adlayer of Cp on Si-terminated ZrSi2(021) (axes c < a < b), surface cell area 0.92 nm² by rev-vdW-DF2 → work function at a coverage of 1.1 per nm² 4.43 eV, layer-averaged Bader charge of the adsorbates at a surface density of 1.1 nm⁻² -0.63 e, work function at a coverage of 2.2 per nm² 4.06 eV, layer-averaged Bader charge of the adsorbates at a surface density of 2.2 nm⁻² -0.63 e, work function at a coverage of 3.3 per nm² 4.21 eV, layer-averaged Bader charge of the adsorbates at a surface density of 3.3 nm⁻² -0.61 e
cubic rhodium aluminide (space group #221), self-supporting film (orientation (110), thickness 0.63 nm), slab of 3 atomic layers, ordered Cl adlayer (8 atoms/nm²) on the top surface by RPBE on rescaled r²SCAN geometries (remark: this method missed its lab check on elements' work functions) → mean work function φ (upper and lower surfaces) 4.84 eV
cubic platinum (space group #225), isolated [111] nanowire with a diameter of 0.44 nm, made, 7 atoms in one repeat length by r²SCAN on rescaled PBEsol geometries (remark: this method missed its lab check on elements' work functions) → WF 5.00 eV
N-terminated ε-TaN(10-11) with an adsorbed layer of CO, surface cell area 1.12 nm² by rev-vdW-DF2 (remark: the surface itself rearranges; at best metastable in rev-vdW-DF2; a forced packing, past saturation) → work function at a coverage of 15.2 per nm² 6.17 eV, layer-averaged Bader charge of the adsorbates at a surface density of 15.2 nm⁻² -0.25 e
cubic ruthenium aluminide (space group #221), isolated [110] nanowire with a diameter of 1.52 nm, made, 58 atoms per unit cell, composition Al29Ru29 by PBEsol on rescaled r²SCAN geometries (remark: this method missed its lab check on elements' work functions) → WF 4.42 eV
hexagonal molybdenum phosphide (space group #187), self-supporting film (orientation (0001), thickness 0.8 nm), 5-layer slab, P-terminated on both sides by PBEsol on rescaled r²SCAN geometries (remark: this method missed its lab check on elements' work functions) → WF 5.52 eV
cubic tantalum metal (space group #229), isolated [110] nanowire with a diameter of 0.44 nm, made, 4 atoms in one repeat length by PBEsol on rescaled r²SCAN geometries (remark: this method missed its lab check on elements' work functions; run without spin, though it may be magnetic) → WF 3.78 eV
cubic molybdenum (space group #229), self-supporting film (orientation (100), thickness 3.94 nm), 25 monolayers by r²SCAN (remark: this method missed its lab check on elements' work functions) → WF 3.74 eV
an adlayer of atomic H on Si-terminated CoSi2(111), 1.12 nm² cell by rev-vdW-DF2 (remark: lies above a mixture of thinner and denser layers in rev-vdW-DF2) → work function at a coverage of 8.1 per nm² 4.48 eV, layer-averaged Bader charge of the adsorbates at a surface density of 8.1 nm⁻² -0.44 e
cubic cobalt (space group #225), self-supporting film (orientation (100), thickness 0.52 nm), 3 monolayers by RPBE on rescaled PBEsol geometries (remark: this method missed its lab check on elements' work functions) → WF 4.43 eV
an adlayer of Cp on Al-terminated Al3Ti(110), 1.87 nm² cell by rev-vdW-DF2 → work function at a coverage of 3.7 per nm² 4.17 eV, layer-averaged Bader charge of the adsorbates at a surface density of 3.7 nm⁻² -0.74 e, work function at a coverage of 4.3 per nm² 4.16 eV, layer-averaged Bader charge of the adsorbates at a surface density of 4.3 nm⁻² -0.74 e, work function at a coverage of 5.4 per nm² 4.37 eV
cubic copper (space group #225), self-supporting film (orientation (110), thickness 5.06 nm), 40 monolayers by RPBE on rescaled r²SCAN geometries (remark: this method missed its lab check on elements' work functions) → WF 4.19 eV
CH3C adlayer on the Hf/N-terminated HfN(100) surface, surface cell area 1.03 nm² by rev-vdW-DF2 (remark: the program warned about an electronic state) → work function at a coverage of 1.0 per nm² 2.94 eV, layer-averaged Bader charge of the adsorbates at a surface density of 1.0 nm⁻² -0.59 e, work function at a coverage of 1.9 per nm² 3.00 eV, layer-averaged Bader charge of the adsorbates at a surface density of 1.9 nm⁻² -0.57 e, work function at a coverage of 2.9 per nm² 3.03 eV, layer-averaged Bader charge of the adsorbates at a surface density of 2.9 nm⁻² -0.57 e
nitrogen adatom layer on the silicon-terminated (111) surface of TiSi2 in the C54 structure, surface cell area 1.36 nm² by rev-vdW-DF2 (remark: the surface itself rearranges; lies above a mixture of thinner and denser layers in rev-vdW-DF2) → work function at a coverage of 6.6 per nm² 4.61 eV, layer-averaged Bader charge of the adsorbates at a surface density of 6.6 nm⁻² -2.02 e, work function at a coverage of 8.8 per nm² 4.68 eV, layer-averaged Bader charge of the adsorbates at a surface density of 8.8 nm⁻² -2.05 e, work function at a coverage of 13.2 per nm² 4.78 eV, layer-averaged Bader charge of the adsorbates at a surface density of 13.2 nm⁻² -2.04 e
cubic scandium trialuminide (space group #221), self-supporting film (orientation (100), thickness 1.02 nm), 5 atomic layers thick, Al-terminated top and bottom, top side covered with 6 ordered O adatoms per nm² by RPBE on rescaled r²SCAN geometries (remark: this method missed its lab check on elements' work functions) → mean work function φ (upper and lower surfaces) 4.58 eV
cubic niobium metal (space group #229), isolated [111] nanowire with a diameter of 0.99 nm, made, 12 atoms in one repeat length by RPBE on rescaled r²SCAN geometries (remark: this method missed its lab check on elements' work functions; the relaxation wasn't fully converged) → WF 3.93 eV
cubic cobalt aluminide (space group #221), self-supporting film (orientation (110), thickness 1.2 nm), slab of 6 atomic layers, ordered H adlayer (8.9 atoms/nm²) on the top surface by RPBE on rescaled PBEsol geometries (remark: this method missed its lab check on elements' work functions) → mean work function φ (upper and lower surfaces) 4.61 eV
pseudomorphic Al overlayer on clean TiC(100), 2 ML thick by r²SCAN+rVV10 → work function (WF) 4.47 eV, shortest bond from the contact layer to a substrate C atom 1.99 angstrom, q_Bader per atom (first layer) 0.59 e, top-layer spin magnetic moment per atom (Hirshfeld, absolute value) 0.00 μB
atomic Rh adlayer on rhodium (211), surface cell area 1.07 nm² by rev-vdW-DF2 (remark: at best metastable in rev-vdW-DF2; a forced packing, past saturation) → work function at a coverage of 17.8 per nm² 5.21 eV, layer-averaged Bader charge of the adsorbates at a surface density of 17.8 nm⁻² -0.03 e
one Sn atom on free-standing graphene with a four-atom vacancy (one C plus its three nearest neighbours removed) whose 6 rim atoms each carry one H, as adsorbed, periodic sheet model with 74 atoms by r²SCAN+rVV10 → work function of the face carrying the atom 3.92 eV
clean Ru(0001), inhibitor layer of butyltrihydroxysilane (bound by Si(nBu)(OH)3 → SiC4H11O3* + ½ H2), 1.57 nm² supercell, coverage of 0.6 molecules/nm² by r²SCAN+rVV10 → E_vac − EF 4.59 eV
Pb grown pseudomorphically on Zr(0001), 3 ML thick by r²SCAN+rVV10 (remark: the slab's magnetism may be an artefact) → work function (WF) 3.81 eV, shortest bond from the contact layer to a substrate Zr atom 3.22 angstrom, top-layer spin magnetic moment per atom (Hirshfeld, absolute value) 0.00 μB
an adlayer of SiH3 on Si-terminated NbSi2(10-12), 1.53 nm² cell by rev-vdW-DF2 (remark: at best metastable in rev-vdW-DF2) → work function at a coverage of 9.8 per nm² 4.81 eV, layer-averaged Bader charge of the adsorbates at a surface density of 9.8 nm⁻² -0.14 e
cubic iridium (space group #225), self-supporting film (orientation (100), thickness 2.31 nm), 12 monolayers by r²SCAN (remark: this method missed its lab check on elements' work functions) → WF 5.65 eV
CN adsorbed on Ni-terminated δ-Ni2Si(100) (axes b < a < c), surface cell area 1.05 nm² by rev-vdW-DF2 → work function at a coverage of 6.7 per nm² 7.22 eV, layer-averaged Bader charge of the adsorbates at a surface density of 6.7 nm⁻² -0.62 e, work function at a coverage of 7.6 per nm² 7.07 eV, layer-averaged Bader charge of the adsorbates at a surface density of 7.6 nm⁻² -0.67 e
adsorbed layer of N(CH3)2 on Si-terminated Mo3Si(110), surface cell area 1.35 nm² by rev-vdW-DF2 → work function at a coverage of 3.0 per nm² 3.42 eV, layer-averaged Bader charge of the adsorbates at a surface density of 3.0 nm⁻² -0.72 e, work function at a coverage of 3.7 per nm² 3.42 eV, layer-averaged Bader charge of the adsorbates at a surface density of 3.7 nm⁻² -0.72 e, work function at a coverage of 4.4 per nm² 3.40 eV, layer-averaged Bader charge of the adsorbates at a surface density of 4.4 nm⁻² -0.72 e
cyclopentadienyl (Cp) adlayer on Al/Ni-terminated NiAl(110), surface cell area 1.64 nm² by rev-vdW-DF2 → work function at a coverage of 5.5 per nm² 4.34 eV, layer-averaged Bader charge of the adsorbates at a surface density of 5.5 nm⁻² -0.63 e
orthorhombic titanium monosilicide (space group #62), self-supporting film (orientation (001), thickness 1.25 nm), thickness 20 atomic layers, two mixed Si/Ti surfaces, each cut 1.13 Å above the underlying Si/Ti layer by r²SCAN (remark: this method missed its lab check on elements' work functions) → WF 3.91 eV
pseudomorphic Ni on Pt(110), 1 monolayer by r²SCAN+rVV10 (remark: the slab's magnetism may be an artefact) → work function (WF) 4.52 eV, shortest bond from the contact layer to a substrate Pt atom 2.46 angstrom, q_Bader per atom (first layer) 0.45 e, top-layer spin magnetic moment per atom (Hirshfeld, absolute value) 1.19 μB, top-layer εd relative to EF -1.81 eV
I-covered Al(110) at a coverage of 6.7 I atoms/nm², starting from the clean surface, 0.90 nm² surface cell by r²SCAN+rVV10 (remark: this method missed its lab check on level shifts) → φ 4.84 eV, change in work function from the unmodified surface 0.66 eV
single gold atom on free-standing graphene with a divacancy whose 4 rim atoms alternate N, O, N, ..., as adsorbed, periodic sheet model with 70 atoms by r²SCAN+rVV10 → work function of the face carrying the atom 4.44 eV
cubic titanium mononitride (space group #225), self-supporting film (orientation (100), thickness 1.91 nm), 9 monolayers by r²SCAN (remark: this method missed its lab check on elements' work functions) → WF 2.82 eV